Simulation summary

Compound	Symmetry	Case	Method	Remark	Surface energy γ [J/m2]	observed
orthorhombic tungsten phosphide	-	(100)-oriented surface, 5.7 Å thick layer	DFT-PBEsol	doubtful: it includes the strain energy of another functional's geometry	2.5	-
Tl3AsSe3 (thallium arsenic selenide)	R3m	(11-20)-oriented surface, 14.7 Å thick layer	PET-MAD-S 1.6 (machine-learned potential)	-	0.2	-
Ga3As2Sb	P3m1	(11-20) surface, 8.4 Å film	AM05	doubtful: it includes the strain energy of another functional's geometry	0.5	-
GeO2 (germania)	I41/amd	(001)-oriented surface, 4.6 Å thick layer	RPBE	doubtful: it includes the strain energy of another functional's geometry	1.4	-
ordered Sn0.5Ge0.5O2	Cmmm	(100)-oriented surface, 6.5 Å thick layer	MACE-MPA-0 (machine-learned potential)	-	0.8	-
beta-silicon nitride	P63/m	(0001)-oriented surface, 5.8 Å thick layer	PET-MAD-S 1.6 (machine-learned potential)	-	2.9	Si3N4 (phase not stated): mean surface energy 1.8 J/m² (clean powder)
clinopyroxene magnesium metagermanate	C2/c	(001)-oriented surface, 10.2 Å thick layer	PBE+D3	doubtful: it includes the strain energy of another functional's geometry	1.3	-
alpha-Zr	P63/mmc	(11-20) surface, 8.1 Å film	DFT (r2SCAN)	doubtful: it includes the strain energy of another functional's geometry	1.8	Zr (α (hcp), P63/mmc): mean surface energy 1.9 J/m²
MgZn2O3	Imm2	(010) surface, 14.7 Å film	DFT-PBE	-	0.9	-
TaWMo	Fmm2	(010)-oriented surface, 11.3 Å thick layer	PET-OMAD-S (machine-learned potential)	-	3.0	-
2H-LiNbS2	-	(10-10)-oriented surface, 11.5 Å thick layer	DFT-PBEsol	-	1.6	-
Pb2SnSe3	I4/mmm	(100) surface, 4.3 Å film	optB86b-vdW	doubtful: it includes the strain energy of another functional's geometry	0.4	-